Calculated properties

Task: estimate the r2SCAN result for BaCuZn2 (space group R3m).
Answer: calculated band gap E_g 0.00 eV

Q: What does vdW-DF-cx give for In7P3As3Sb (space group Imm2) (+2.25% shear strain between [100] and [001])?
A: The calculated band gap E_g is 0.00 eV.

Task: estimate the TPSSh result for Rb2Sn2AsBi (space group P3m1).
Answer: calculated band gap E_g 0.51 eV

Task: estimate the PBEsol result for InGaCl6 (space group C2).
Answer: calculated band gap E_g 3.62 eV

Q: What does HSE06 give for Sc2MoO6 (space group I-42m)?
A: The calculated band gap E_g is 4.66 eV.

Task: estimate the HSE06 result for Ti2TaRu (space group Ama2).
Answer: calculated band gap E_g 0.00 eV

Task: estimate the PBEsol result for RbNbBr3 (space group P63/mmc) (remark: doubtful: a missing or small moment may come from starting with too little spin, or none).
Answer: calculated band gap E_g 0.00 eV

Task: estimate the r2SCAN result for BaRhO6Br (space group P312) (remark: doubtful: two programs disagree under PBEsol).
Answer: calculated band gap E_g 0.88 eV

As measured, unstrained Ti2AlN (MAX phase, P63/mmc) has a band gap of 0 eV (a metal, no gap).
Q: What does rSCAN give for H-phase Ti2AlN (+1.6% uniaxial strain along [0001])?
A: The calculated band gap E_g is 0.00 eV.

Task: estimate the MVS result for ZrTaMo4 (space group Cmmm).
Answer: calculated band gap E_g 0.00 eV

Q: What does PBEsol give for MgZn3Se3Te (space group P3m1)?
A: The calculated band gap E_g is 0.54 eV.

Task: estimate the vdW-DF-cx result for α-CF4 (at 1.5 GPa).
Answer: calculated band gap E_g 10.00 eV